First-principles data

## gas-phase silylation reaction TaCl5 + Si2Cl6 → Ta(SiCl3)Cl4 + SiCl4
ωB97M-V//ωB97X-D3(BJ) results
remark: not checked against measurements
H(products) − H(reactants) at 298 K: 22.5 kJ/mol
Gibbs free energy of reaction at 100 °C and 1 bar: 23.2 kJ/mol
Gibbs free energy of reaction at 200 °C and 1 bar: 22.8 kJ/mol
Gibbs free energy of reaction at 300 °C and 1 bar: 22.2 kJ/mol
Gibbs free energy of reaction at 400 °C and 1 bar: 21.5 kJ/mol

## Si(NHSiH3)2(OH)-NHSiH3 + H2SO4 reaction in water (Si–N bond breaking, silicon nitride cluster model), 1 M pre-complexed etchant, +3 explicit H2O, associative route
ωB97M-V/SMD//B3LYP-D4 results
remark: this method missed its lab check
electronic energy of the third transition state (Si–N bond breaking) with respect to the separated reactants: -62.2 kJ/mol
ΔE_elec of the product complex vs. separated reactants: -108.8 kJ/mol

## low-density a-InGaZnO4 (ρ = 5.24 g/cm³), O atom (bonded to 2 Ga and 1 Zn; 2.67 Å from the defect) at an O vacancy holding one H (charge +1; as H on metal; the missing O was bonded to 2 Ga and 1 Zn; nearest metals Ga at 1.8 Å, Ga at 1.9 Å, Zn at 2.6 Å, Zn at 3.0 Å and Zn at 3.2 Å)
DFT (r2SCAN) results
remark: not checked against measurements; a learned potential made the glass; without the cell's charged background, about 0.2 eV higher per unit of positive charge; with the core hole its sign may differ
initial-state O 1s binding energy relative to the average for oxygen in the defect-free film: 0.24 eV
initial-state O 1s core-level binding energy shift relative to the same atom in the defect-free structure: 0.35 eV

## gas-phase reaction SiMe3(CH2SiMe3) → SiMe3 + CH2SiMe3
PBE0-D3(BJ) results
r(Si-C), leaving ligand, reactant geometry: 1.877 Å
total Wiberg-Mayer bond index to the leaving ligand: 0.88
relaxed bond force constant k_relaxed for the bond that dissociates: 273 N/m
Bader fragment charge of the leaving ligand before dissociation: -0.71 e
electronic dissociation energy to frozen fragments: 428 kJ/mol

## TiCl4 adsorbed on fluorinated hexagonal La2O3(0001), with 15.0 F per nm², adsorbed as the whole molecule, 0.83 per square nanometre
r²SCAN+rVV10 results
remark: one of several forms of this termination; the surface is metastable, as it has a lower form
shortest Cl-La bond length between adsorbate and surface: 3.07 Å
shortest Ti-F bond length between adsorbate and surface: 2.10 Å
largest-magnitude change in Ti-Cl bond length on adsorption (signed): 0.065 Å

## the aqueous cleavage of the Al-O bond of Al(OH)F(H2O)-OAl(OH)2(H2O) (a cluster model of Al2O3) by HCl, 3 further explicit waters, etchant at 1 mol/L, its parts already together, a path on which the metal first binds the new group
B3LYP-D4/C-PCM results
remark: this method missed its lab check; the metal has fewer neighbors than in many solids, so may react far more easily than its film; the metal may hold too few waters; ωB97M-V's barriers on metals are below measured ones; forms with a further bridge, which can be much lower, were left out
Gibbs energy change at 25 °C on going from the structure at the foot of the ωB97M-V barrier to the one at its top: 65.0 kJ/mol

## tetragonal ordered Ge0.25Si0.75 in P-4m2, Fe_Si, ordered alloy, Wyckoff position 2g with 2 Si and 2 Ge neighbors at an average distance of 2.38 Å, chemical potentials of the pure elements
rev-vdW-DF2 with HSE06 band edges results
remark: not checked against measurements
defect formation energy at mid-gap: 2.50 eV
lowest-formation-energy charge state at midgap: 0.00 e

## monoclinic Ta2PdSe6 in C2/m, r²SCAN geometry, b < c < a setting
DFT (r2SCAN) results
remark: without dispersion, so weakly bound layers or chains may lie too far apart
resistivity-mean free path product ρλ in the constant-λ approximation (from the orientationally averaged conductivity): 94.5 ×10⁻¹⁶ Ω m²

## native oxide of tungsten, modeled as amorphous WO3 with 4.1 OH per nm², reaction O-H* + Ru(PhEt)(Et-chd) → O-Ru(PhEt)(Et-chd·H)* (Ru(PhEt)(Et-chd) = (1-ethyl-1,4-cyclohexadiene)(ethylbenzene)ruthenium), surface cell area 1.46 nm²
r²SCAN+rVV10 results
remark: one patch of a glass that a learned potential made
partial charge of the reacting H atom at the transition state from Bader analysis: 0.46 e
partial charge of the reacting Ru atom at the transition state from Bader analysis: 0.77 e
partial charge of the reacting C atom at the transition state from Bader analysis: -0.23 e

## wurtzite aluminium nitride in P63mc, C_Al, orientationally averaged, 1×10²⁰ cm⁻³ defects in the -1 charge state, C displaced from the lattice site on relaxation, without phonon–carrier scattering
r²SCAN + T-matrix and Boltzmann transport results
remark: this method missed its lab check on dopants that give free carriers; the defect's scattering is probably a little low
lattice thermal conductivity (T = 300 K, boundary mean free path Λ_b = 20 nm): 27.3 W m-1 K-1
lattice thermal conductivity (T = 300 K, boundary mean free path Λ_b = 100 nm): 56.9 W m-1 K-1
lattice thermal conductivity (T = 300 K, boundary mean free path Λ_b = 1000 nm): 106 W m-1 K-1

## hexagonal SiC (carborundum) in P63mc, Na interstitial at a 1SSF(3,1) on (0001), 4H, Zhdanov symbol read toward the Si-face, q = +1, referenced to its lowest-energy site in bulk on the low-energy side of the polar stacking fault
HSE06 on r²SCAN geometries (VASP) results
remark: not checked against measurements; uncertain by about 0.005 eV from the potential step across the fault
relative defect energy ΔE at a site neighbouring 4 C, 2.2 Å from the fault mid-plane on the anion-face side: 1.405 eV
relative energy of the site coordinated by 3 C and 3 Si atoms, 5.0 Å from the fault centre towards the cation-terminated face: 0.007 eV

## zinc-blende Si0.5Ge0.5, nearest-neighbor H_i–C_Si pair, an ordered alloy, charge 0, spin 1/2, about C3v symmetry, nucleus: Ge with 4 Si at 2.40 to 2.41 Å, 3.92 Å from the atom with the most spin, mean of 6 alike
hybrid DFT (HSE06) results
remark: the isotropic part lacks core polarization
smallest-magnitude principal value of the ⁷³Ge hyperfine tensor: -3.04 MHz
⁷³Ge A-tensor principal component (second largest in magnitude): -3.12 MHz
principal component of A(⁷³Ge) with the largest absolute value: -3.58 MHz

## clean (111) surface of copper in comparison with amorphous SiO2 bearing 4.1 OH per square nanometer, initial uptake of (cyclopentadienyl)tris(dimethylamido)hafnium after the inhibitor 1,3-dimethylimidazol-2-ylidene (100 Pa; a full layer wherever it stays), precursor gas at 10 Pa
transition-state theory on rev-vdW-DF2//r²SCAN+rVV10 (no better than guessing on published processes) results
remark: this method missed its lab check on sticking probabilities; first steps on ideal surfaces, not a film's selectivity; one patch of a glass that a learned potential made; the slab has a lower form; this approach missed its lab check on selectivity; uptake on Cu(111) is rough; uptake on SiO2 may be too high
log10 of the uptake rate ratio of Cu(111) to SiO2 at 150 °C: -21.0
log10 of the uptake rate ratio of Cu(111) to SiO2 at 250 °C: -18.2
log10 of the uptake rate ratio of Cu(111) to SiO2 at 350 °C: -16.3

## the reaction Cu(iPr-amd)* → Cu(CH3CH(CH3)NC(CH3)NC(CH3)CH3)* + H* on Cu(111), iPr-amd: N,N'-diisopropylacetamidinate
harmonic transition-state theory on r²SCAN+rVV10//rev-vdW-DF2 results
remark: the same calculation in rev-vdW-DF2 missed its lab check on barriers
log10(k_f/s⁻¹) at 200 °C: 6.5
log10(k_f/s⁻¹) at 300 °C: 7.8
log10(k_f/s⁻¹) at 400 °C: 8.6
log10 of the reverse reaction rate per site in s⁻¹ at unit coverages and 300 °C: 5.0
reactive sticking coefficient at 300 °C (log10): 0.0

## single Sn atom on free-standing graphene with a divacancy whose rim is decorated with one H on each of its 4 atoms
RPBE on r²SCAN+rVV10 geometries results
remark: not checked against measurements
ΔE‡ for passage through the sheet, relative to the landing site: 2.57 eV

## Ga-Zn-O in the amorphous phase (Ga:Zn at. ratio 1:2), Zn atom (neighbours O at 1.89, 1.95 and 1.97 Å; nearest metal Ga at 2.55 Å; 5.38 Å from the defect) at an O vacancy holding one H (charge 0; as H on metal; the missing O was bonded to 2 Ga and 1 Zn; nearest metals Zn at 1.6 Å, Ga at 1.8 Å, Zn at 3.0 Å, Ga at 3.0 Å and Zn at 3.4 Å)
LAK on r²SCAN geometries results
remark: a learned potential made the glass; this form is never the stable one in HSE06
s contribution to the local spin moment in the PAW sphere: 0.046 electrons
atomic p spin population (PAW sphere): 0.067 electrons
d-orbital spin population in the atom's PAW sphere: 0.013 electrons

## the gas-phase reaction MoO2I2 → MoOI2 + O
ωB97M-V//PBE0-D3(BJ) results
remark: not checked against measurements; unsure, as CCSD(T) disagrees
298 K enthalpy of reaction: 553.7 kJ/mol

## polar Pca2₁ phase of ZrO2 with 3.12 cat.% Gd and 3.12 cat.% Nb, zero pressure, one Zr30GdNbO64 SQS
r²SCAN+rVV10 results
average Z*_Born(Gd): 4.10 e
average Z*_Born(Zr): 5.38 e
average Z*_Born(Nb): 6.26 e
average Z*_Born(O): -2.69 e

## In at the coincidence-site interface joining Mo(001) to TiN(001), area per solute 0.79 nm², supercell with 8:9 surface cells, rotation angle 45°, in-plane strains in TiN of -0.7% and -0.7%
RPBE results
remark: the same calculation in r2SCAN missed its lab check; an idealized interface, with no sites tried inside the TiN
change in ideal work of separation per segregant atom, Rice-Wang thermodynamic model, segregant on the Mo fracture surface (negative if embrittling): -1.40 eV

## dissociative attachment of a free electron to GeBrI2 (gas phase, products GeBrI⁻ and I)
CCSD(T)//ωB97X-D3(BJ) results
remark: not checked against measurements
thermochemical threshold E_th(0 K): -0.87 eV

## gas-phase reaction SiCl3(CH2CH2CH3) + SiH3OSiOSiH3 → SiCl(OSiH3)2(SiCl2(CH2CH2CH3)), second reactant: a molecular model of a twofold Si, which is a silylene; surface modeled: silica
ωB97M-V//ωB97X-D3(BJ) results
remark: not checked against measurements
H(products) − H(reactants) at 298 K: -133.9 kJ/mol
Gibbs free energy of reaction at 100 °C and 1 bar: -62.7 kJ/mol
Gibbs free energy of reaction at 200 °C and 1 bar: -42.5 kJ/mol
Gibbs free energy of reaction at 300 °C and 1 bar: -22.3 kJ/mol
Gibbs free energy of reaction at 400 °C and 1 bar: -2.0 kJ/mol

## regular Si-O bond near the interface of HfO2/SiO2 on Si0.75Ge0.25(001) strained to Si, 0.5 Å into the amorphous SiO2 from interface 1, the upper (001) face of Si0.75Ge0.25 against SiO2, total charge 0, reaction: Si-O + H2O → Si-OH + H-O
r²SCAN + transition-state theory with a kT/h prefactor results
remark: one path at one site in one model; not checked against measurements
log10(k_f/s⁻¹) with zero-point energy correction at 125 °C: -19.5
log10(k_f/s⁻¹) with zero-point energy correction at 400 °C: -6.1

## reaction Ir(C2H4)2Cp(g) + 9/2 N2H4(g) → Ir(s) + 9 HCN(g) + 11 H2(g)
RPBE//rev-vdW-DF2 results
remark: this method missed its lab check, putting depositions too far uphill
ΔE_el for the reaction: 8.06 eV
Δ_rG at 200 °C, p_i = 1 bar for every gas: -4.46 eV
Δ_rG at 300 °C, p_i = 1 bar for every gas: -6.47 eV
Δ_rG at 400 °C, p_i = 1 bar for every gas: -8.50 eV

## a-In–Ga–Zn–O with cation ratio In:Ga:Zn = 4:2:3, O atom (bonded to 3 In and 1 Zn at 2.00 to 2.26 Å), quenched sample no. 3, free of defects
HSE06 on r²SCAN geometries results
remark: such values missed their lab check; a learned potential made the glass
oxygen-17 quadrupolar coupling C_Q: -3.12 MHz